Q: What does HSE06 on r2SCAN geometries give for an O atom (bonded to 1 In and 2 Ga at 1.85 to 2.15 Å) in indium gallium oxide (amorphous, 1 In per 1 Ga) (no defects, quench #3) (remark: such values missed their lab check; a learned potential made the glass)?
A: The ¹⁷O C_Q is 4.22 MHz.

Q: What does LAK + Boltzmann transport with a constant mean free path give for hexagonal vanadium disilicide (structure optimized with r2SCAN) (remark: not checked against measurements)?
A: The transverse ordinary magnetoresistance Δρ/ρ_0 (three-axis mean, B × mean free path = 100 T·nm) is 0.80 %, the transverse ordinary magnetoresistance Δρ/ρ_0 (three-axis mean, B × mean free path = 1000 T·nm) is 30 %, the three-axis-averaged longitudinal orbital magnetoresistance at Bλ = 100 T·nm is 0.44 % and the three-axis-averaged longitudinal orbital magnetoresistance at Bλ = 1000 T·nm is 18 %.

Task: estimate the ωB97M-V//r2SCAN+rVV10 result for SiCl4 adsorbed on dried a-SiO₂ substrate with strained Si exposed at the surface and free OH at 1.4 groups/nm² (simulation cell cross-section 1.45 nm²) (remark: not checked against measurements; one patch of a glass that a learned potential made; the slab has a lower form).
Answer: energy change on adsorption of the intact molecule (negative if bound) -0.62 eV

Task: estimate the PBEsol ΔSCF on r2SCAN+rVV10 geometries result for an O atom (bonded to C) of intact adsorbed COS on bare Si(100) slab with p(2×2) dimer buckling (adsorption density 0.85 nm⁻²) (remark: its lab check passed, but had no case like this; partly dissociated, with a bond stretched by over 18%; less sure, as electrons probably drifted into a level that the hole pulls down).
Answer: E_B(O 1s) (adsorbate-free surface E_vac = 0, calibrated to one experimental line) 536.27 eV

Task: estimate the DD-PBE0 on HSE06 geometries result for interstitial Co in 4H-SiC (P63mc) (4H polytype, charge +1, spin 1, about C3v symmetry, nucleus: Si with 4 C at 1.87 to 1.88 Å, 3.96 Å from the atom with the most spin, mean of 3 alike).
Answer: integrated spin magnetization in the atom's Voronoi volume 0.016 electrons

Task: estimate the optB86b-vdW result for a parallel bilayer of WS2 on MoS2 in AbA CaC stacking (sites lettered from the bottom, anions in capitals, strained to a common lattice) (remark: not checked against measurements).
Answer: valence band maximum with respect to the top-surface vacuum level -5.554 eV and CBM energy referenced to the top-surface vacuum level -4.282 eV

Q: What does r2SCAN with semicore states give for an O atom (bonded to 2 Ga and 1 Zn at 1.85 to 1.94 Å) in amorphous phase of In-Ga-Zn-O with 1:1:2 cation stoichiometry (no defects, quench #3) (remark: such values missed their lab check; a learned potential made the glass)?
A: The ¹⁷O C_Q is 4.51 MHz.

Task: estimate the CCSD(T)//ωB97X-D3(BJ) result for gaseous AsF2Br (name: bromodifluoroarsine).
Answer: vertical ionization energy 11.23 eV

Q: What does PBEsol ΔSCF on r2SCAN+rVV10 geometries give for a surface Zn atom (bonded to 3 O, and to F of the adsorbate; 1.6 Å below the adsorbate-free surface's top heavy atom) beside intact adsorbed BF3 on bare a-InGaZnO₄ (adsorption density 0.86 nm⁻²) (remark: its lab check passed, but had no case like this; one small patch, and a learned potential made the glass)?
A: The Zn 2p3/2 CLS relative to the substrate component is 0.50 eV.

Task: estimate the transition-state theory on ωB97M-V//r2SCAN+rVV10 result for the reaction O-H* + Ti(NMe2)4 → O-Ti(NMe2)3* + HNMe2 (Ti(NMe2)4 = tetrakis(dimethylamido)titanium) on amorphous HfO2 with 6.7 OH per nm² (1.19 nm² cell, gas at 10 Pa) (remark: r2SCAN+rVV10 missed its lab check on sticking probabilities; one patch of a glass that a learned potential made; other bonds change too).
Answer: base-10 logarithm of the reverse rate coefficient in s⁻¹ at 250 °C 5.0 and log10 γ (γ = reaction probability per collision) at 250 °C 0.0

Q: What does ωB97M-V//ωB97X-D3(BJ) give for gaseous IrF (name: iridium monofluoride)?
A: The positive-ion energy change on relaxing from the neutral's geometry is -0.05 eV and the energy of the optimised anion relative to the vertically formed anion is -0.13 eV.

Q: What does PBE0-D3(BJ) give for the gas-phase reaction SiCl2(C2H4) → SiCl2 + C2H4 (remark: not checked against measurements)?
A: The bond dissociation energy at 298 K (as an enthalpy) is 118.1 kJ mol⁻¹ and the entropy change of the reaction at 298 K and 1 bar is 169 J/(mol K).

Task: estimate the RPBE//rev-vdW-DF2 result for CH₃C(CH₂)N* dissociation to CH₃CN* + CH₂* on CoSi₂(111)-Si.
Answer: activation energy (E_a) relative to the adsorbed reactant state 1.70 eV

Task: estimate the PBE0-D3(BJ) result for the gas-phase reaction Zr(NMe2)3(O2CH) → Zr(NMe2)3 + O2CH (remark: not checked against measurements; the functionals disagree widely).
Answer: bond dissociation energy at 298 K (as an enthalpy) 519.8 kJ mol⁻¹ and entropy change of the reaction at 298 K and 1 bar 174 J/(mol K)

Q: What does optB88-vdW//rev-vdW-DF2 give for the reaction Mo(N(CH3)2)4* → Mo(CH3NCH2)(N(CH3)2)3* + H* on Mo(111) (remark: this method puts whole depositions too far uphill)?
A: The ΔE of reaction with adsorbates at infinite separation is -0.95 eV.

Q: What does r2SCAN+rVV10 give for monolayer GeSe in the SnS structure (at -2% strain along the armchair axis with the other axis held, uniform polarization reversal at fixed lattice) (remark: not checked against measurements; the gap closes away from the polar form, so it's sensitive to the k-mesh)?
A: The switching barrier E_b is 328.30 meV per 4-atom cell.

Task: estimate the DFT (r2SCAN) result for an O atom (bonded to 2 In and 2 Zn; 3.93 Å from the defect) at interstitial H (charge +1; as a hydroxyl; nearest metals Zn at 2.2 Å, Zn at 2.3 Å, In at 2.4 Å, Zn at 2.8 Å and In at 2.9 Å) in indium zinc oxide (amorphous, 1 In per 1 Zn) (remark: such values missed their lab check; a learned potential made the glass).
Answer: ¹⁷O C_Q 2.72 MHz and asymmetry parameter η of the electric field gradient tensor 0.60

Q: What does rev-vdW-DF2 give for tricarbonyl(2,3-dimethylbutadiene)ruthenium adsorbed on bare β-Mo2N(001) (adsorbed without dissociation, 0.69/nm²) (remark: partly dissociated, with a bond stretched by over 18%; the surface is metastable, as it has a lower form)?
A: The minimum Ru-Mo distance between adsorbate Ru and surface Mo is 2.63 Å.

Q: What does B2GP-PLYP-D3(BJ)//ωB97X-D3(BJ) give for gas-phase dissociative attachment (e + Hf(SiH₃)₄ → SiH₃ + Hf(SiH₃)₃⁻) (remark: not checked against measurements; a ground state's spin is unsure)?
A: The E_th (thermochemical, 0 K) is 1.00 eV.

Q: What does harmonic transition-state theory on RPBE//rev-vdW-DF2 give for the elementary step Co(CH₂CCH₂)(CO)₂* + * → Co(CO)₂* + CH₂CCH₂* on Co(0001)?
A: The log10 of the forward rate coefficient in s⁻¹ at 200 °C is 9.9, the log10 of the forward rate coefficient in s⁻¹ at 300 °C is 10.5 and the log10 of the forward rate coefficient in s⁻¹ at 400 °C is 10.9.

Task: estimate the transition-state theory with Eckart tunneling on ωB97M-V//ωB97X-D3(BJ) result for the ligand redistribution SiH₃N(CH₃)₂(g) + BCl₃(g) → SiH₂ClN(CH₃)₂(g) + BHCl₂(g) (remark: not checked against measurements).
Answer: decadic logarithm of the reaction rate constant in cm³ per molecule per second at 100 °C in the high-pressure limit -21.3, decadic logarithm of the reaction rate constant in cm³ per molecule per second at 200 °C in the high-pressure limit -20.1, decadic logarithm of the reaction rate constant in cm³ per molecule per second at 300 °C in the high-pressure limit -19.2 and decadic logarithm of the reaction rate constant in cm³ per molecule per second at 400 °C in the high-pressure limit -18.6

Task: estimate the r2SCAN+rVV10 result for aniline adsorbed on bare θ-TaN(0001), ending in Ta (adsorbed without dissociation, 1.12/nm²) (remark: the surface is metastable, as it has a lower form).
Answer: minimum C-Ta distance between adsorbate C and surface Ta 2.11 Å, minimum H-Ta distance between adsorbate H and surface Ta 2.28 Å, minimum N-Ta distance between adsorbate N and surface Ta 2.27 Å, maximum adsorption-induced C–C bond length change 0.142 Å, largest change in C-N bond length on adsorption 0.069 Å and largest change in C-H bond length on adsorption 0.038 Å

Q: What does DFT (r2SCAN) give for amorphous SiO₂ with one added Mo atom (charge state q = +1, arithmetic mean over cells) (remark: this method missed its lab check; a learned potential made the glass)?
A: The diffusion barrier for 10 Å of travel starting at the global-minimum site is 1.16 eV.

Task: estimate the rev-vdW-DF2 result for SiClCH3 adsorbed on Si-terminated tetragonal MoSi2(112).
Answer: sum of net atomic Bader charges over the adsorbate 0.06 e, work function shift on adsorption at 1 adsorbate per 1.24 nm² 0.05 eV and highest harmonic wavenumber of the adsorbate 3023 1/cm

Task: estimate the r2SCAN+rVV10//rev-vdW-DF2 result for NO-covered Rh(211) (cell cross-section 1.07 nm^2) (remark: the slab's lower magnetic state isn't used).
Answer: adsorption energy per adsorbate averaged over the adlayer, 13.1 per square nanometre, negative if bound -2.34 eV, adsorption energy per adsorbate averaged over the adlayer, 14.1 per square nanometre, negative if bound -2.22 eV and adsorption energy per adsorbate averaged over the adlayer, 16.9 per square nanometre, negative if bound -1.84 eV

Task: estimate the scalar-relativistic CCSD(T) result for an isolated pair of neutral P and S atoms (lowest electronic state found, relative to the separate atoms) (remark: not checked against measurements).
Answer: potential energy of interaction with the atoms 0.4 Å apart 1161.7 eV, potential energy of interaction with the atoms 0.45 Å apart 842.4 eV, potential energy of interaction with the atoms 0.5 Å apart 621.8 eV, potential energy of interaction with the atoms 0.6 Å apart 361.0 eV, potential energy of interaction with the atoms 0.7 Å apart 225.9 eV and potential energy of interaction with the atoms 0.8 Å apart 149.4 eV

Task: estimate the optB88-vdW//r2SCAN+rVV10 result for the reaction [C4H9O3P]H* + RuO4 → [C4H9O3P]ORuO2(OH)* at a full inhibitor layer of butylphosphonic acid (bound by BuPO3H2 → PC4H10O3* + ½ H2; 5.6 per nm²) on clean TiN(100) (simulation cell cross-section 1.78 nm²) (remark: not checked against measurements; an unconfirmed saddle; its electronic state is in doubt; the adsorbed precursor is ionized, so this holds only at about one per cell).
Answer: activation energy from the adsorbed state 1.45 eV

Q: What does r2SCAN on r2SCAN+rVV10 geometries give for a surface Ti atom (bonded to 5 O, and to Cl of the adsorbate; 0.7 Å below the adsorbate-free surface's top heavy atom; one of 3 alike) beside the adsorbed product of the step HfCl4 → HfCl3* + Cl* on bare anatase TiO2(101) (coverage 0.86 per nm²) (remark: the product may have lower forms; less sure, as electrons probably drifted into a level that the hole pulls down)?
A: The QTAIM charge of Ti in the presence of the core hole, including the hole's charge is 2.07 e.

Task: estimate the DFT (r2SCAN) result for Ni substituting for Si at the Σ5 (310)[001] symmetric tilt grain boundary in fluorite NiSi2 (substituting for Si 1.0 Å from the boundary plane, one antisite atom per 0.92 nm²) (remark: not checked against measurements).
Answer: ΔE_seg from a substitutional site in bulk NiSi₂ (negative = attractive) 0.61 eV

Q: What does r2SCAN + Boltzmann transport with a constant mean free path give for Sc₂Ni (#227) (structure optimized with r2SCAN) (remark: this method missed its lab check; the bands' parts of the mean Hall coefficient nearly cancel, so unequal scattering could change even its sign)?
A: The ordinary R_H (295 K, B → 0) is 1.71 ×10⁻¹⁰ m³/C.

Task: estimate the HSE06 + Boltzmann transport with a constant mean free path result for Hf2CoP (P21/m) (r2SCAN structure, axes b < a < c) (remark: the same calculation in r2SCAN missed its lab check).
Answer: ordinary R_H at 295 K (low-field limit, directional average, negative if electron-like) 0.471 ×10⁻¹⁰ m³/C

Q: What does DFT-LDA give for a rutile TiO₂ supercell (8 formula units) with 4 Hf substituting for Ti (single quasi-random configuration, monoclinic Cm, ideal rutile axes a ≤ b, monodomain at 0 K, cell clamped at its zero-stress dimensions) (remark: the same calculation in r2SCAN+rVV10 missed its lab check; the cell is polar, so this may be a frozen ferroelectric's response; undoped rutile TiO2 comes out much too soft)?
A: The directionally averaged static relative permittivity ε_r is 66.0, the static dielectric constant ε_0 in the a direction is 51.7, the static dielectric constant along b is 51.7 and the static permittivity ε_c is 94.5.